First-principles data

CH₂C(ads) → CH₂(ads) + C(ads) on mixed-terminated (Co/Si) CoSi(100) was studied in optB88-vdW//rev-vdW-DF2 (remark: the same calculation in rev-vdW-DF2 missed its lab check), where its E_a from the adsorbed reactant equals 1.90 eV.

the surface reaction Ta(NH₂)I₂* → TaI₂* + NH₂* on the N termination of ε-phase TaN(10-11) was studied in rev-vdW-DF2 (remark: this method missed its lab check), where its E_a from the adsorbed reactant equals 0.65 eV.

Within RPBE//rev-vdW-DF2, the reaction Pt(MeCp)(CH3)2* → Pt(CH3)2* + (MeCp)* on Pt(111) is found to have an E_a from the adsorbed reactant of 0.26 eV.

Within RPBE//rev-vdW-DF2, the reaction MoCp(CO)2(NO)* → MoCp(CO)2* + NO* on Mo(110) precovered with 4.6 H per nm² (1.75 nm² cell) (remark: only an estimate, as no saddle converged) is found to have an E_a from the adsorbed reactant of 0.68 eV, an apparent activation energy relative to the gas-phase reactant of -2.74 eV and a difference in gas-referenced transition-state energy between the covered and clean surfaces (covered − clean) of 0.21 eV.

the reaction Ni(cyclo[CCHCHCHCH])(CH2CHCH2)* → Ni(CH2CHCH2)* + cyclo[CCHCHCHCH]* on Ni/Si-terminated NiSi(111) was studied in r2SCAN+rVV10//rev-vdW-DF2 (remark: the same calculation in rev-vdW-DF2 missed its lab check; the barrier may be far too high, as the path may not begin at the reactant's lowest pose; DFT didn't follow the whole path), where its E_a from the adsorbed reactant equals 0.44 eV.

Within rev-vdW-DF2, the dissociation of adsorbed SiHF into adsorbed SiH and F on Mo/Si-terminated tetragonal MoSi₂(110) (remark: this method missed its lab check) is found to have an E_a from the adsorbed reactant of 0.82 eV.

Within rev-vdW-DF2, the dissociation step *CHOH → *CH + *OH on the (0001) facet of Co (remark: this method missed its lab check) is found to have an E_a from the adsorbed reactant of 0.61 eV.

the loss of one Cl atom from adsorbed RhCl₂ to the Al/Rh-terminated RhAl(110) surface, leaving RhCl* and Cl* was studied in r2SCAN+rVV10//rev-vdW-DF2 (remark: the same calculation in rev-vdW-DF2 missed its lab check), where its E_a from the adsorbed reactant equals 0.36 eV.

Within optB88-vdW//rev-vdW-DF2, the RhCl(PF₃)* → RhCl* + PF₃* reaction on silicon-terminated MnP-type RhSi(011) (axes b < a < c) (remark: the same calculation in rev-vdW-DF2 missed its lab check; a much lower path may exist) is found to have an E_a from the adsorbed reactant of 1.41 eV.

Within r2SCAN+rVV10//rev-vdW-DF2, the reaction Ru(cyclo[CH2CHCHCHCHCH])(C6H6)* → Ru(C6H6)* + cyclo[CH2CHCHCHCHCH]* on Ru(10-15) (remark: the same calculation in rev-vdW-DF2 missed its lab check) is found to have an E_a from the adsorbed reactant of 0.54 eV.

the surface reaction CH₃CH₂CH₂CH₂_ads → CH₃CH₂CHCH₂_ads + H_ads on single-crystal Rh(211) was studied in RPBE//rev-vdW-DF2, where its E_a from the adsorbed reactant equals 0.20 eV.

the reaction cyclo[CH(SiCl)CHCHCHCH]* → (Cp)* + SiCl* on Si-terminated ZrSi2(021) (axes c < a < b) was studied in r2SCAN+rVV10//rev-vdW-DF2 (remark: the same calculation in rev-vdW-DF2 missed its lab check), where its E_a from the adsorbed reactant equals 0.38 eV.

the reaction Al(C2H5)(acac)* → Al(acac)* + C2H5* on Al-terminated RuAl(100) (acac: acetylacetonate) was studied in RPBE//rev-vdW-DF2, where its E_a from the adsorbed reactant equals 1.75 eV.

SiH₃CH₃_ad → SiH₂CH₃_ad + H_ad on δ-Ni₂Si (100) (Ni-terminated, axes b < a < c) was studied in rev-vdW-DF2 (remark: this method missed its lab check; it probably has a faster way to split), where its E_a from the adsorbed reactant equals 0.19 eV and its apparent activation energy relative to the gas-phase reactant equals -1.61 eV.

Br atom transfer from adsorbed SiBrCl₂ to the Si-terminated Mo₃Si(110) surface, leaving SiCl₂* was studied in RPBE//rev-vdW-DF2, where its E_a from the adsorbed reactant equals 0.32 eV.

the surface reaction SiHCl_ads → SiCl_ads + H_ads on single-crystal Cu(111) was studied in r2SCAN+rVV10//rev-vdW-DF2 (remark: the same calculation in rev-vdW-DF2 missed its lab check), where its E_a from the adsorbed reactant equals 0.12 eV.